- monoclinic RhNb (001) (P2/m), top layer RhNb, then RhNb: r²SCAN tensile surface stress averaged over directions 2.8 N/m
- tetragonal Zr4GeP (100) (P4/mcc), top layer a half-occupied layer of P, then Zr: r²SCAN tensile surface stress averaged over directions 1.0 N/m
- orthorhombic Pd3Ti2 (110) (Cmcm), top layer Pd, then Ti: r²SCAN tensile surface stress averaged over directions 0.8 N/m
- 3R-ScAgO2 (11-20), top layer ScAgO2, then ScAgO2: r²SCAN tensile surface stress averaged over directions 0.1 N/m
- monoclinic potassium heptafluoroprotactinate(V) (C2/c), (20-1)-oriented surface, top layer a half-occupied layer of F, then F: r²SCAN tensile surface stress averaged over directions 0.5 N/m
- trigonal GaInMnF6 (2-1-14) (P312), top layer F, then MnInGaF4: r2SCAN+U tensile surface stress averaged over directions 0.1 N/m
- orthorhombic Mn2WB4 (112) (Immm), top layer B, then MnB: r²SCAN tensile surface stress averaged over directions 4.2 N/m
- tetragonal La2PS (110) (P4/mmm), top layer La2PS, then La2PS: r2SCAN+rVV10 tensile surface stress averaged over directions 1.1 N/m
- Ba3Cr2S6 (R-3c), (11-20) surface, ending in 2 Ba over 2 S: r²SCAN tensile surface stress averaged over directions 0.9 N/m
- orthorhombic Co2FeB (110) (Pnma), top layer CoB, then FeCo: r²SCAN tensile surface stress averaged over directions 2.4 N/m
- rhombohedral PtBa4O6 (11-20) (R-3c), top layer 2 Ba, then 2 O: r²SCAN tensile surface stress averaged over directions 0.8 N/m
- tetragonal Al4Ba (101) (I4/mmm), top layer a half-occupied layer of Ba, then Al: r²SCAN tensile surface stress averaged over directions 1.0 N/m
- PdSiS3 (C2/m), (100) surface, ending in S over S and Pd: r2SCAN+rVV10 tensile surface stress averaged over directions 0.0 N/m
- monoclinic cobalt diarsenide (010) (P21/c), top layer As, then Co: r²SCAN tensile surface stress averaged over directions 0.2 N/m
- B1 strontium selenide (100), top layer SrSe, then SrSe: r2SCAN+rVV10 tensile surface stress averaged over directions 0.8 N/m
- cubic cuprous oxide (111) (Pn-3m), top layer O, then 4 Cu: r²SCAN tensile surface stress averaged over directions 1.2 N/m
- orthorhombic Al10Fe2Ce (111) (Cmcm), top layer a half-occupied layer of Fe, then Al: r²SCAN tensile surface stress averaged over directions 0.9 N/m
- rhombohedral Cu2BaSi (10-14) (R-3m), top layer Cu, then BaSi: r²SCAN tensile surface stress averaged over directions 0.6 N/m
- orthorhombic IrNbSi (100) (Pnma), top layer Nb, then Ir: r²SCAN tensile surface stress averaged over directions -0.7 N/m
- tetragonal PtPdCaGe2 (101) (P4/nmm), top layer a half-occupied layer of Ca, then PdGe: r²SCAN tensile surface stress averaged over directions 0.9 N/m
- L12 AuCu3 (111) (Pm-3m), top layer AuCu3, then AuCu3: r²SCAN tensile surface stress averaged over directions 2.1 N/m
- hexagonal Ir3LuB2 (11-21) (P6/mmm), top layer a half-occupied layer of Ir, then LuIr2B2: r²SCAN tensile surface stress averaged over directions 4.7 N/m
- orthorhombic IrVSi (210) (Pnma), top layer Si, then V: r²SCAN tensile surface stress averaged over directions 2.4 N/m
- B2 AgYb (100), top layer a half-occupied layer of Ag, then Yb: r²SCAN tensile surface stress averaged over directions 0.2 N/m